ordered Sr0.5Ca0.5Pd (P4/mmm) by r²SCAN => ratio of absorption cross-section to particle volume for a small sphere suspended in water at wavelengths of 400 to 700 nm 35 μm²/μm³, ratio of absorption cross-section to particle volume for a small sphere suspended in water at wavelengths of 700 to 1350 nm 4.7 μm²/μm³
C14H9Cu2N5S2 (P-1) by r2SCAN+rVV10 => elastic modulus c11 59.9 GPa, elastic modulus c12 20.9 GPa, elastic modulus c13 30.6 GPa, elastic modulus c22 26.4 GPa, elastic modulus c23 16.8 GPa, elastic modulus c33 51.4 GPa
Hf3SnC (Cmcm) by r²SCAN => enthalpy of formation -0.72 eV/atom
TaNb6Au (Amm2) by r²SCAN => bulk modulus 186 GPa
Y2Rh2Si3 (Cmcm) by r²SCAN => Y 4d orbital occupancy per atom 2.2, Y 4d-band center vs. EF (occupied states) -2.70 eV, Rh 4d orbital occupancy per atom 8.4, Rh 4d-band center vs. EF (occupied states) -2.71 eV, Si 3p orbital occupancy per atom 2.8, Si 3p-band center vs. EF (occupied states) -3.44 eV
In5Ga4Sn (Cm) by r²SCAN => resistivity × MFP, worst axis 12.7 ×10⁻¹⁶ Ω m²
Y6IrIn2 (Amm2) by r²SCAN => Y 4d orbital occupancy per atom 2.0, Y 4d-band center vs. EF (occupied states) -1.51 eV, Ir 5d orbital occupancy per atom 8.1, Ir 5d-band center vs. EF (occupied states) -2.67 eV, In 5s orbital occupancy per atom 1.2, In 5s-band center vs. EF (occupied states) -5.51 eV
La2NTe (P4/nmm) by r2SCAN+rVV10 => imaginary part of the interband dielectric function at 0.5 eV 2.6, imaginary part of the interband dielectric function at 0.75 eV 1.4, imaginary part of the interband dielectric function at 1 eV 3.1, imaginary part of the interband dielectric function at 1.25 eV 5.7, imaginary part of the interband dielectric function at 1.5 eV 4.1, imaginary part of the interband dielectric function at 2 eV 2.1